Calculated properties

formula  space group  case  method  remark  initial-state In 3d binding-energy shift from the perfect crystal (mean over 2 atoms 2.9 Å from the defect's centre) [eV]  initial-state In 3d binding-energy shift from the perfect crystal (mean over 2 atoms 4.4 Å from the defect's centre) [eV]  initial-state In 3d binding-energy shift from the perfect crystal (one atom 5.0 Å from the defect's centre) [eV]
bixbyite In2O3  Ia-3  Hf on In's site next to a vacancy of In, charge -2, on the In site with 6 O at 2.18 Å and the In site with 6 O at 2.13 to 2.23 Å  r²SCAN  such values missed their lab check, which had only other elements  -0.80  -0.99  -1.01